hybrid DFT (HSE06) predicts that ordered Cd0.4Hg0.4Zn0.2Se0.8S0.2 (Cm) has a formation energy of -0.58 eV per atom. PET-MAD-S 1.6 (machine-learned potential) gives BSi2As (I-42d) a formation energy of -0.10 eV per atom. r²SCAN+D3(BJ) gives CaTaNO2 (I4/mcm) a formation energy of -2.68 eV per atom. hybrid DFT (HSE06) predicts that AgCuIn2S4 (I-42m) has a formation energy of -0.59 eV per atom. Measurements on Ba2SiO4 (Pnma) find a formation enthalpy of -2284.9 kJ/mol (298 K). r²SCAN+D4 predicts that orthorhombic Ba2SiO4 (Pnma) (remark: doubtful: it includes the strain energy of another functional's geometry) has a formation energy of -3.35 eV per atom. DFT-PBEsol gives Sr2V2O7 (C2/m) a formation energy of -2.83 eV per atom. DFT-PBEsol gives Ta12Os3Ru (I4/mmm) a formation energy of -0.25 eV per atom. MACE-MPA-0 (machine-learned potential) predicts that ordered Cd0.2Zn0.8O (I-4) has a formation energy of -1.47 eV per atom. vdW-DF3-opt2 predicts that B3N2As (R32) (remark: doubtful: it includes the strain energy of another functional's geometry) has a formation energy of -0.56 eV per atom. SCAN predicts that PdPt3Te8 (R-3) (remark: doubtful: it includes the strain energy of another functional's geometry) has a formation energy of -0.36 eV per atom. r²SCAN+SOC predicts that SrPtIn (P213) (remark: doubtful: it includes the strain energy of another functional's geometry) has a formation energy of -0.77 eV per atom. optB88-vdW predicts that a sheet of Sn2HfSiO6 (R3) (1 layer) (remark: doubtful: it includes the strain energy of another functional's geometry) has a formation energy of -2.39 eV per atom. MACE-MPA-0 (machine-learned potential) gives ordered Hf1.5Ti0.5CrIr (I4mm) a formation energy of -0.45 eV per atom. DFT (LDA) gives Ca3ZnTa4N4O8 (P-42m) (remark: doubtful: it includes the strain energy of another functional's geometry) a formation energy of -2.47 eV per atom. N12 gives Sc4RuCo (I422) (remark: doubtful: it includes the strain energy of another functional's geometry) a formation energy of -0.31 eV per atom. MS1 gives a sheet of ZrPtSSe3 (Pm) (1 layer) (remark: doubtful: it includes the strain energy of another functional's geometry) a formation energy of -0.86 eV per atom. hybrid DFT (HSE06) gives a sheet of CaSn2Br6 (C2/m) (1 layer) (remark: doubtful: it includes the strain energy of another functional's geometry) a formation energy of -1.31 eV per atom. hybrid DFT (HSE06) gives Sr2Ca2Sn3PbTe8 (C2/m) a formation energy of -1.06 eV per atom. rVV10 gives a sheet of Nb5Se2 (I4/mmm) (1 layer) a formation energy of -0.35 eV per atom. vdW-DF3-opt2 predicts that Sc3RhAu2 (P4/mmm) (remark: doubtful: it includes the strain energy of another functional's geometry) has a formation energy of -0.89 eV per atom. DFT (r2SCAN) predicts that RuRh8 (I4/mmm) (remark: doubtful: it includes the strain energy of another functional's geometry) has a formation energy of 0.00 eV per atom. vdW-DF3-opt1 gives TiSi3C4 (P3m1) a formation energy of -0.24 eV per atom. DFT-PBEsol predicts that BaPbHf2O6 (Imm2) has a formation energy of -3.09 eV per atom. DFT (r2SCAN) gives MgZr2N3 (Pnma) a formation energy of -1.74 eV per atom.